Simulation summary

Calculations on Fe<sub>5</sub>Rh<sub>2</sub>Pd<sub>3</sub> (P4/mmm, tetragonal) with DFT (PBEsol) yield a DOS near E<sub>F</sub> (about ±0.4 eV) of 1.051 states/eV per atom, a DOS spin polarization near E<sub>F</sub> of -30.15 % and a maximum local spin moment of 2.992 μB.
With WC, we obtain for aluminum substituting for silicon (AlSi) (next to 4 Si) in Si<sub>3</sub>C (P-4m2, tetragonal) (16.7% Al doping) a DOS near E<sub>F</sub> (about ±0.4 eV) of 0.268 states/eV per atom.